Computed values

| formula | space group | theory | formation energy [eV/atom] |
|---|---|---|---|
| ZrFeSb | F-43m | DFT-r2SCAN | -0.42 |